DFT results

Crystal & System & Theory & Remark & Log10 of the binding constant at 25 °C \\
\hline
the aqueous equilibrium [Cu(C3H4N2)(OH)] + C3H3N2⁻ ⇌ [Cu(C3H3N2)2]⁻ + H2O & ligand, in any protonation state: pyrazole & PBE0-D3(BJ)/SMD//B3LYP-D4 with 12 explicit outer waters & the same calculation in ωB97M-V/SMD missed its lab check; the method's mean absolute error on like measurements is 2.2 log units & 5.7 \\